Computed values

Ta2TeSe2 [P21/m] was studied in DFT-HSE06, where its theoretical energy band gap equals 0.00 eV.

Within r2SCAN+rVV10, Re2PCl13 [P21/m, monoclinic] is found to have a ΔH_f of -0.92 eV per atom.

ScFeIr [Imma, orthorhombic] was studied in DFT-r2SCAN, where its average net Bader charge per Sc atom equals 1.59 e, its average net Bader charge per Fe atom equals 0.05 e and its average net Bader charge per Ir atom equals -1.64 e.

ZnRu2O6 [P42/mnm] was studied in DFT-r2SCAN, where its E(VB) − E(VB−1) in the spin channel of the valence-band maximum equals 0.00 eV.

C10H8Cl2O4 [P-1] was studied in r2SCAN+SOC, where its hole-band spin splitting equals 0.00 meV, its valence-band spin-splitting coefficient α equals 0.00 eV Å, its conduction-band spin splitting Δ_c equals 0.00 meV and its conduction band spin splitting parameter α_c equals 0.00 eV Å.

Within r2SCAN+U+rVV10, KCuRhBr6 [C2, monoclinic] is found to have a zz component of the K electric-field-gradient tensor in its principal axis system of -1.30 ×10²¹ V/m², an asymmetry parameter of the electric field gradient at K of 0.04, a magnitude of the K quadrupole coupling constant of 1.90 MHz, a position of the highest-frequency peak in the potassium NQR spectrum of 0.949 MHz, a zz component of the Cu electric-field-gradient tensor in its principal axis system of -15.7 ×10²¹ V/m² and an asymmetry parameter of the electric field gradient at Cu of 0.02.

Within DFT-r2SCAN, Ru4O3F9 [P1, triclinic] is found to have a bandgap pressure coefficient α_P of -14.7 meV/GPa, a theoretical volumetric deformation potential of the energy gap of 0.78 eV, a theoretical dE_g^dir/d ln V of 0.50 eV, a logarithmic volume derivative of the magnetic moment of 0.27 and an incompressibility K of 52.7 GPa.

LaZnFe2O6 [Pm, monoclinic] was studied in r2SCAN+U, where its electron density-of-states effective mass equals 1.0 m0, its N_c at room temperature equals 2.7e+19 per cm³, its ΔE to next CB (same spin) equals 0.00 eV, its hole effective mass equals 0.64 m0, its valence band DOS mass equals 1.2 m0 and its VB effective density of states at room temperature equals 3.2e+19 per cm³.

Within r2SCAN+rVV10 shifted to the HSE06 gap, K2LiTiAs2 [Ibam, orthorhombic] is found to have a theoretical optical absorption onset relative to E_g of 0.08 eV, a direct absorption edge (α = 10 μm⁻¹) of 2.76 eV, an optical absorption coefficient for vertical transitions at a wavelength of 589 nm of 0.22 per μm and a photovoltaic efficiency limit of a 0.5 μm film from direct optical transitions of 19.0 %.

Within r2SCAN+rVV10, C2H2N6 [P21/c, monoclinic] is found to have a H–N nearest-neighbor distance of 1.03 Å, a NN N–N separation of 1.32 Å and a C–N nearest-neighbor distance of 1.35 Å.

The 99Ru Mössbauer resonance in LaRu4P4 [P4/mmm, tetragonal] was studied in DFT-r2SCAN, where its ruthenium isomer shift referenced to metallic ruthenium equals -0.39 mm/s, its Ru quadrupole interaction eQV_zz equals 0.48 mm/s, its zz component of the Ru electric-field-gradient tensor in its principal axis system equals 6.21 ×10²¹ V/m² and its asymmetry parameter of the electric field gradient at Ru equals 0.32.

YSeF [P63/mmc, hexagonal] was studied in DFT-r2SCAN, where its E(VB) − E(VB−1) equals 0.00 eV.

Within r2SCAN+rVV10, RbLiAl2Cl8 [R-3, rhombohedral] is found to have a m_e* in the ab plane of 0.43 m0 and an electron effective mass along the c axis of 0.47 m0.

HfCoPt2 [I4/mmm, tetragonal] was studied in DFT-r2SCAN, where its magnitude of the Co quadrupole coupling constant equals 38.2 MHz and its position of the highest-frequency peak in the cobalt NQR spectrum equals 8.18 MHz.

Within DFT-r2SCAN, La3TaPd12 [P4/mmm, tetragonal] is found to have a theoretical SOC-corrected band gap of 0.00 eV.

La3RhGa3Sn2 [P-62m] was studied in DFT-r2SCAN, where its number of electrons in occupied 5d states per La atom equals 2.2, its occupied La 5d band centre relative to E_F equals -2.29 eV, its number of electrons in occupied 4f states per La atom equals 0.2, its occupied La 4f band centre relative to E_F equals -1.75 eV, its number of electrons in occupied 4d states per Rh atom equals 8.2 and its occupied Rh 4d band centre relative to E_F equals -2.59 eV.

Within DFT-r2SCAN, Ti4NbPt5 [P4/mmm, tetragonal] is found to have an orbital-resolved DOS at E_F for Ti 3d (eV⁻¹ per Ti atom) of 0.81, an orbital-resolved DOS at E_F for Nb 4d (eV⁻¹ per Nb atom) of 0.84 and an orbital-resolved DOS at E_F for Pt 5d (eV⁻¹ per Pt atom) of 0.24.

Within DFT-r2SCAN, the 119Sn Mössbauer resonance in Ni3Sn2Se2 [R-3m, rhombohedral] is found to have a mean IS (vs. CaSnO3 or SnO2) of 2.59 mm/s.

TaMnIr2 [I4/mmm, tetragonal] was studied in DFT-r2SCAN, where its mean atoms-in-molecules (AIM) basin volume for Ta equals 12.1 Å^3, its mean atoms-in-molecules (AIM) basin volume for Mn equals 10.0 Å^3 and its mean atoms-in-molecules (AIM) basin volume for Ir equals 19.1 Å^3.

Within DFT-r2SCAN, RhPtAgIn [F-43m, cubic] is found to have a number of electrons in occupied 5s states per In atom of 1.2, an occupied In 5s band centre relative to E_F of -6.33 eV, a number of electrons in occupied 5p states per In atom of 2.1 and an occupied In 5p band centre relative to E_F of -3.76 eV.

Within DFT-r2SCAN, Mn4GeS8 [F222, orthorhombic] is found to have a ΔH_f of -0.73 eV per atom.

Within DFT-r2SCAN, Sc5ZrPt4 [P4/mmm, tetragonal] is found to have a volume-normalised absorption cross-section of a small spherical particle in water over 400–700 nm of 31 μm²/μm³ and a volume-normalised absorption cross-section of a small spherical particle in water over 700–1350 nm of 4.8 μm²/μm³.

CeY2UO8 [Pmmm] was studied in DFT-r2SCAN, where its effective mass of electrons equals 3.60 m0.

Within DFT-r2SCAN, TaSi [P213] is found to have a mean atomic volume of 15.8 Å^3/atom.

Within r2SCAN+rVV10, Cd2Sn2As3P [C2, monoclinic] is found to have an elastic constant C11 of 94.8 GPa, an elastic constant C12 of 48.7 GPa, an elastic constant C13 of 35.5 GPa, an elastic constant C22 of 84.2 GPa, an elastic constant C23 of 48.8 GPa and an elastic constant C33 of 95.3 GPa.

GeO2 [R32] was studied in r2SCAN+SOC, where its hole-band spin splitting equals 0.00 meV and its conduction-band spin splitting Δ_c equals 0.00 meV.

Ca4HgCl8 [C2/m] was studied in DFT-HSE06, where its theoretical energy band gap equals 4.50 eV.

TbTi2Ga4 [I4/mmm, tetragonal] was studied in DFT-r2SCAN, where its plasma frequency ω_p equals 2.64 eV, its √⟨v_F²⟩ equals 3.05 ×10⁵ m/s, its ρ_0λ product equals 23.6 ×10⁻¹⁶ Ω m², its lowest Drude plasma frequency equals 2.43 eV, its maximum Drude plasma frequency equals 3.02 eV and its resistivity scaling figure of merit ρλ for the best axis equals 19.6 ×10⁻¹⁶ Ω m².

Within DFT-r2SCAN, AuInSn [F-43m] is found to have a shear modulus of elasticity of 17.5 GPa, an E of 48.7 GPa, a negative ratio of transverse to axial strain of 0.39, a ρ of 9.77 g/cm^3, an incompressibility K of 72.9 GPa and a universal elastic anisotropy index of 0.00.

Within DFT-r2SCAN, Sc6C2PSe3 [C2/m] is found to have a plasma frequency ω_p of 2.91 eV, a √⟨v_F²⟩ of 5.34 ×10⁵ m/s, a ρ_0λ product of 31.8 ×10⁻¹⁶ Ω m², a lowest Drude plasma frequency of 2.33 eV, a maximum Drude plasma frequency of 3.39 eV and a resistivity scaling figure of merit ρλ for the best axis of 24.6 ×10⁻¹⁶ Ω m².

NaAuTe [P63/mmc, hexagonal] was studied in r2SCAN+rVV10, where its ΔH_f equals -0.57 eV per atom.

Within r2SCAN+U, Ba2MnPdO6 [R-3m, rhombohedral] is found to have an electron density-of-states effective mass of 4.1 m0, a N_c at room temperature of 2e+20 per cm³, a ΔE to next CB (same spin) of 0.12 eV, a hole effective mass of 17 m0, a valence band DOS mass of 13 m0 and a VB effective density of states at room temperature of 1.1e+21 per cm³.